compound & space group & system & functional & remark & result \\
\hline
CsZnInAs$_2$(001) surface & No. 131 & - & r²SCAN+rVV10 & - & ionization energy 1.80 eV \\
LuGa3 & Pm-3m & (221) surface & DFT-PBEsol & - & surface energy 1.22 J/m² \\
ErHg2Cd & Fm-3m & (211) surface & DFT (LDA) & - & surface energy 1.10 J/m² \\
Sc4GeS3 & I4/mmm & - & DFT-r2SCAN & - & formation energy -1.86 eV per atom \\
CsSnON & Pbca & - & DFT-r2SCAN & - & formation energy -0.77 eV per atom \\
BaCuAg & No. 187 & spin-orbit: if heavy & DFT-r2SCAN & - & phonon-limited resistivity at 300 K along the best direction in r2SCAN, with any correction for spin-orbit coupling 12.84 μΩ cm; ratio of the highest to the lowest resistivity by direction in r2SCAN, with any correction for spin-orbit coupling 1.68; phonon-limited resistivity at 77 K by Ziman's formula in r2SCAN, with any correction for spin-orbit coupling 3.17 μΩ cm; rise of the phonon-limited resistivity with temperature at 300 K in r2SCAN, with any correction for spin-orbit coupling 0.343 % per K; Drude lifetime of the electrons at 300 K in r2SCAN, with any correction for spin-orbit coupling 19.6 fs; plasma energy in r2SCAN, with any correction for spin-orbit coupling 4.10 eV \\
Mg3Ge2Te6 & P-31c & temperature: 300 & DFT-r2SCAN & - & lattice thermal conductivity along c at 300 K by the Boltzmann equation in r2SCAN 0.86 W/(m K) \\
CeInNSe2 & R-3m & carriers: electrons & DFT-HSE06 & - & least vertical distance from the electrons' band to the next, near its edge, in HSE06, up to 5 eV 0.04 eV \\
K3NiH4Br & P4/nmm & - & DFT-HSE06 & - & calculated band gap 3.26 eV \\
InGeTaO6 & P42nm & (110) surface & DFT-r2SCAN & - & ionization energy 7.32 eV \\
KYTe$_4$ & No. 125 & - & r²SCAN+rVV10 & - & calculated band gap 0.33 eV \\
SrCdSnGeO$_6$(10$\bar{1}$7) surface & No. 146 & - & DFT-r2SCAN & - & surface energy 0.90 J/m² \\
SrB2C8 & Ima2 & - & DFT-HSE06 & - & magnetic moment 0.00 μB per atom \\
LiMoO$_2$ & No. 2 & - & strained cells' levels (r²SCAN, without spin-orbit coupling) & - & electrons' deformation potential 2.5 eV \\
Hf$_3$ZrO & No. 8 & - & r²SCAN, for the best-conducting or the mean polarisation & above a zero of ε1 at 0.24 eV that is too damped to count & energy of the lowest plasmon for the best-conducting or the mean polarisation 15.41 eV \\
ordered Ta1.5Nb0.5MoCN2 & Pm, monoclinic & - & DFT-r2SCAN & - & bulk modulus 353 GPa \\